DFT results

interstitial C near the interface of SiO2 on the polar faces of 4H-SiC, 1.0 Å into the amorphous SiO2 from interface 1, the Si face, (0001), of 4H-SiC against SiO2, bonded to 1 H + 1 O + 1 Si at charge +2, bonded to 1 O + 3 Si at charge -2 by TASK (remark: one site in one model; one charge is only metastable; includes a wider rearrangement of the stack; the defect moves or rebonds away from this site; the same calculation in HSE06 missed its lab check) -> position of the 0/-1 charge transition level relative to the valence-band maximum of 4H-SiC 4.18 eV